HSE06 ΔSCF on r²SCAN+rVV10 geometries run on (2×1)-reconstructed Si(100) surface with one Si–OH and one Si–H per dimer, all Si–OH on the same side of the row, Si atom (in Cl4Si2; bonded to Cl and Si, and to 2 O of the surface) of the adsorbed product of the step O-H* + O-Si(SiCl3)Cl2* → (O)2Si(SiCl3)Cl* + HCl (earlier: Si2Cl6 binds at O-H and loses Cl as HCl; SiCl3 = trichlorosilyl), coverage 0.85 per nm² (remark: its lab check passed, but had no case like this; the surface is metastable, as it has a lower form; the product may have lower forms) finished: core-level Si 2p3/2 binding energy (from the vacuum level of the adsorbate-free surface, calibrated to one measured line) = 106.91 eV, core-level Si 2p3/2 binding-energy shift (relative to the substrate's own line) = 3.23 eV
r²SCAN ΔSCF on r²SCAN+rVV10 geometries run on SiO2(10-10) (α-quartz) hydroxylated with 7.6 vicinal silanols per nm², surface Si atom (bonded to 3 O, and to O of the adsorbate; 1.2 Å below the adsorbate-free surface's top heavy atom) beside adsorbed atomic O, coverage 0.76 per nm² (remark: its lab check passed, but had no case like this; at best metastable, as a reacted form is lower; a bond of the surface opens) finished: core-level Si 2p3/2 binding energy (from the vacuum level of the adsorbate-free surface, calibrated to one measured line) = 108.77 eV, core-level Si 2p3/2 binding-energy shift (relative to the substrate's own line) = -0.01 eV, initial-state part of the Si 2p3/2 shift (relative to the substrate's own line) = -0.12 eV, final-state (screening) part of the Si 2p3/2 shift (relative to the substrate's own line) = 0.11 eV